DFT results

Task: estimate the LAK on r2SCAN geometries result for an O atom (bonded to 2 Ga and 1 Zn; 2.19 Å from the defect) at an O vacancy with one H 3.0 Å away (charge -1; as H on metal; the missing O was bonded to 2 Ga and 2 Zn; the metals nearest to the vacant site are Ga at 1.1 Å, Ga at 1.7 Å, Zn at 2.5 Å, Ga at 3.2 Å and Zn at 3.4 Å) in amorphous ternary oxide containing gallium and zinc in a mole ratio of 2 to 1 (remark: such values missed their lab check; a learned potential made the glass; metals trap two of the electrons; includes a lasting rearrangement of the glass).
Answer: ¹⁷O quadrupole coupling C_Q (eQV_zz/h) 4.69 MHz

Q: What does LAK on r2SCAN geometries give for a Zn atom (bonded to 4 O; 2.70 Å from the defect) at interstitial H (charge -1; as a hydroxyl; nearest metals Zn at 2.3 Å, Zn at 2.3 Å, Zn at 2.6 Å, Zn at 2.7 Å and In at 2.8 Å) in amorphous oxide with a metal composition of In:Ga:Zn = 1:3:6 (remark: such values missed their lab check; a learned potential made the glass; metals trap two of the electrons, and in HSE06 such forms are almost never as stable as charge +1)?
A: The ⁶⁷Zn quadrupole coupling constant (C_Q) is -19.0 MHz.

Q: What does HSE06+D3(BJ) give for H at an interstitial site near the interface between the MoS$_{2}$ monolayer and its amorphous Al$_{2}$O$_{3}$ overlayer (0.3 Å from interface 2 on the monolayer MoS$_{2}$ side, q = +1: bonded to 1 O, q = -1: bonded to 1 S) (remark: one site in one model; one charge is only metastable; includes a wider rearrangement of the stack; its depth differs with its charge; this method missed its lab check; includes rebonding)?
A: The frozen-geometry 0 → +1 transition level above the valence-band top of monolayer MoS$_{2}$ is 0.83 eV, the Franck-Condon relaxation energy in charge state +1 after the vertical transition from 0 is 4.29 eV and the offset ΔQ of the potential energy minima in the configuration coordinate diagram, +1/0 is 15.1 amu^½ Å.

Task: estimate the r2SCAN on HSE06 geometries result for a defect pair of a boron dopant on a silicon site and a boron dopant on a silicon site in sinoite (Si$_{2}$N$_{2}$O) (charge -1, spin 1/2, about C1 symmetry, nucleus: O with 2 Si at 1.62 to 1.63 Å, 2.82 Å from the atom with the most spin) (remark: in a test radical the isotropic part was over 25% off the all-electron value).
Answer: isotropic hyperfine parameter a for ¹⁷O -4.22 MHz and A$_{dip}$(¹⁷O) (A∥ = A$_{iso}$ + 2A_dip) -3.50 MHz

Q: What does RPBE on rescaled r2SCAN geometries give for an isolated 1.07 nm thick (001) slab of orthorhombic TiSi$_{2}$ [Cmcm, orthorhombic] (6-layer slab at 300 K, current in the [100] direction) (remark: not checked against measurements)?
A: The ballistic conductance per unit width for a Fermi level shift of -0.2 eV is 6.69 G₀/nm, the ballistic conductance per unit width for a Fermi level shift of -0.1 eV is 6.08 G₀/nm, the ballistic conductance per unit width for a Fermi level shift of +0.1 eV is 4.53 G₀/nm and the ballistic conductance per unit width for a Fermi level shift of +0.2 eV is 4.42 G₀/nm.

Task: estimate the HSE06 on r2SCAN geometries result for an O atom (bonded to 3 In and 2 Zn; 3.63 Å from the defect) at interstitial H (charge +1; as a hydroxyl; nearest metals Ga at 2.3 Å, Zn at 2.5 Å, Ga at 2.7 Å, In at 2.7 Å and Ga at 3.0 Å) in amorphous In-Ga-Zn oxide (In:Ga:Zn = 3:2:1) (remark: such values missed their lab check; a learned potential made the glass).
Answer: ¹⁷O quadrupole coupling C_Q (eQV_zz/h) 1.26 MHz

Task: estimate the DFT (r2SCAN) result for an O atom (bonded to 3 In; 3.85 Å from the defect) at interstitial H (charge -1; as H on metal; nearest metals Ga at 1.7 Å, In at 1.8 Å, Ga at 2.7 Å, In at 3.1 Å and Ga at 3.3 Å) in amorphous ternary oxide containing indium and gallium in a mole ratio of 1 to 1 (remark: such values missed their lab check; a learned potential made the glass; usually not the lowest form at this charge; includes a lasting rearrangement of the glass).
Answer: ¹⁷O quadrupole coupling C_Q (eQV_zz/h) 5.37 MHz and asymmetry parameter of the nuclear quadrupole interaction 0.28

Task: estimate the r2SCAN+rVV10 result for Nb3 cluster adsorbed on the clean ($\bar{1}$11) surface of monoclinic HfO$_{2}$ (lowest-energy geometry found, no chemical reaction with the support) (remark: this method missed its lab check; rests on an intact structure that is metastable against reacting with the surface).
Answer: −E$_{form}$ per atom of the adsorbed cluster, relative to isolated adatoms (positive = stable) 1.77 eV and adatom detachment energy (one atom, final state an isolated adatom) 2.79 eV